Calculated properties

According to r2SCAN+rVV10, the monoclinic P21/c phase of HfO2 with 1.56% of the O atoms removed for charge compensation and 6.25% of the cations replaced by Al, layer by layer, in adjacent cation planes normal to the b axis of the ferroelectric phase (fully relaxed Hf30Al2O63 supercell) (remark: not checked against measurements) has a Hill bulk modulus of 177 GPa and a Hill shear modulus of 91 GPa.
According to r2SCAN on HSE06 geometries, a Nb_Si center in low quartz (silica) (charge 0, spin 1/2, about C2 symmetry, nucleus: Nb with 4 O at 1.89 to 1.90 Å, part of the defect and with the most spin) (remark: transition-metal guests' couplings missed their lab check; the orbital term is left out, and may be large; in a test radical the isotropic part was over 25% off the all-electron value) has an axial ⁹³Nb hyperfine coupling b (A∥ = a + 2b) of 65.2 MHz.
According to RPBE//r2SCAN+rVV10, the etch step (*C)3Si(OH) + HF(g) + HF(g) → (*C)2SiF(OH) + *CH + HF(g) (HF breaking the Si-C back bond, with a second HF as the proton's relay) on 4H-SiC(0001), with one OH on each top Si atom (0.98 nm² cell) (remark: not checked against measurements; on the hexagonally stacked one of this polytype's two terraces) has a co-adsorption energy of both molecules before reaction (negative if bound) of -0.41 eV, a reaction energy (from the separated reactants to the separated products) of 2.38 eV, a reaction energy (from the separated reactants to the separated products, at the best site found) of 2.23 eV, a reaction energy (from the separated reactants to the adsorbed products, before desorption) of 2.23 eV and a desorption energy of the gaseous product of 0.15 eV.
According to HISS, interstitial H in amorphous In-Ga-Zn oxide (In:Ga:Zn = 2:2:1) (remark: a learned potential made the glass; not checked against measurements; only 11 of 32 sites gave a value; in r2SCAN it would probably ionise first at some sites; a larger cell would probably lower r2SCAN's barrier at most sites) has a standard deviation over sites of the lowest single-hop barrier (charge -1, from H on metal to a hydroxyl) of 0.24 eV.
At the rev-vdW-DF2 on r2SCAN+rVV10 geometries level, Ta single atom on defective free-standing 1H-WS2 monolayer with a seven-atom vacancy (1 W + its 6 S neighbours) (remark: the same calculation in r2SCAN+rVV10 missed its lab check; includes a lasting relaxation of the sheet; the empty opening is metastable) shows a binding energy (at its deepest site, against the free atom, positive if bound) of 10.00 eV, an energy relative to the free atom (at the transition state for passing through) of -9.65 eV, an energy relative to an adatom on the pristine sheet (at its deepest site) of -7.76 eV and an energy relative to an adatom on the pristine sheet (at the transition state for passing through) of -7.41 eV.
At the r2SCAN+rVV10 level, the band of the N-H stretch of hydrogen-bonded NH3 bonded to Ga (mixed with the N-H stretch of hydrogen-bonded NH2 bonded to Ga; the highest in wavenumber of 3 such; 3 modes per cell) on GaN(0001) with three NH2 and one NH3 per four surface Ga atoms (one adsorbate on each) (cell area 1.0 nm²) (remark: the slab has an unscreened polarization field) shows a mean length of the stretching bonds of 1.024 Å, a Cartesian force constant between the bond's two atoms (along the bond) of 37.0 eV/Å², a share of the named motion in the band of 77 % and a hydrogen-bond length from H to N of 2.14 Å.
According to RPBE//rev-vdW-DF2, the reaction Ru(EtCp)2(g) + 4 HCHO(g) → Ru(s) + 7 C2H2(g) + 4 CO(g) + 6 H2(g) (remark: this method missed its lab check, putting depositions too far uphill) has an electronic reaction energy of 17.16 eV, a reaction free energy with each gas at 1 bar (200 °C) of 6.85 eV, a reaction free energy with each gas at 1 bar (300 °C) of 5.07 eV and a reaction free energy with each gas at 1 bar (400 °C) of 3.27 eV.
According to r2SCAN-D4//ωB97X-D3(BJ), the gas-phase ion-pair formation e⁻ + InH3(NCMe) → InH3⁻ + MeCN⁺ + e⁻ (NCMe: acetonitrile) (remark: not checked against measurements) has a thermochemical threshold energy at 0 K of 11.58 eV.